Calculated properties

Calculations on the band of the Si-O stretch of OH bonded to Si (mixed with the bend of OH bonded to Si; motion of the slab's own bonds; 6 modes per cell) at the reacting site before the step O-H* + Mo(NtBu)2(NMe2)2 → O-Mo(NtBu)2(NMe2)* + HNMe2 on hydroxylated α-cristobalite SiO₂(101) (single silanols, 4.9 OH/nm²) (1.6 nm² surface cell) with r²SCAN+rVV10 (remark: such values missed their lab check in r2SCAN+rVV10) yield an intensity-weighted band centre (harmonic) of 916 cm^-1 and a ν̃_harm with H replaced by ²H of 880 cm^-1.

With r²SCAN+rVV10, we obtain for the band of the antisymmetric C-H stretch of CH3 bonded to Si (2 modes per cell) at the reacting site after the step SiH3CH3(g) → SiH3* + CH3* (at the two atoms of one dimer (bare Si and bare Ge)) on Si(001)-(2×1) slab with the remaining surface sites passivated by hydrogen (2.4 nm² surface cell) (remark: the product may have lower forms) an intensity-weighted band centre (harmonic) of 3101 cm^-1, a Morse-corrected vibrational frequency of 2973 cm^-1 and a ν̃_harm with H replaced by ²H of 2295 cm^-1.

Calculations on a pair made of C substituting for B and a vacancy on the B sublattice (C_B–V_B) in h-BN (at the measured lattice, charge -1, Cs symmetry, local vibrational mode: the only one, mainly a stretch of N-C) with RPBE yield a harmonic vibrational wavenumber of 1641 cm^-1.

Calculations on a pair made of Mg substituting for In and a P-on-In antisite defect (Mg_In–P_In) in ZB InP (charge 0, C1 symmetry, local vibrational mode: the highest of 12 found about its light atoms) with HSE06 at r²SCAN's lattice (remark: further local modes may be missing) yield a harmonic frequency calculated in the 64-atom host supercell with one k-point of 384 cm^-1.

Calculations on a pair made of B substituting for Si and La substituting for Hf (B_Si–La_Hf) in hafnon (HfSiO₄) (charge 0, Cs symmetry, local vibrational mode: the 2nd highest of 3) with PBEsol at r²SCAN's lattice (remark: its lab check passed, but had no case like this; may lie within the host's longitudinal optical band) yield a harmonic vibrational wavenumber of 1147 cm^-1.

With r²SCAN+rVV10, we obtain for the band of the antisymmetric N-B stretch of BH2 bonded to B and N (2 modes per cell) at the reacting site after the step N-H* + B2H6 → N-B2H5* + H2 on β-Si₃N₄(0001) with NH₂ and NH coverages of 6.0 and 6.0 nm⁻² (1.5 nm² surface cell) (remark: such values missed their lab check in r2SCAN+rVV10; the product may have lower forms) an intensity-weighted band centre (harmonic) of 734 cm^-1 and a ν̃_harm with H replaced by ²H of 672 cm^-1.

With GGA-PBEsol, we obtain for the band of the skeletal bend at CH bonded to two C and Ir (mixed with the antisymmetric Ir-C stretch of CH bonded to two C and Ir; the 3rd highest in wavenumber of 4 such; one mode per cell) at the reacting site after the step RuCp2 → Ru(C5H5)* + C5H5* on bare Ir(111) (1.0 nm² cell) (remark: such values missed their lab check in r2SCAN+rVV10; the product may have lower forms) an ω_harm of 594 cm^-1.

Calculations on the band of the symmetric Mo-C stretch of C bonded to Co, three Mo and O (mixed with the skeletal bend at C bonded to Co, three Mo and O; one mode per cell) at the reacting site after the step CoCp(CO)2 → Co(C5H5)(CO)* + CO* on clean Mo(110) (1.1 nm² surface cell) with GGA-PBEsol (remark: such values missed their lab check in r2SCAN+rVV10; the product may have lower forms) yield an ω_harm of 597 cm^-1.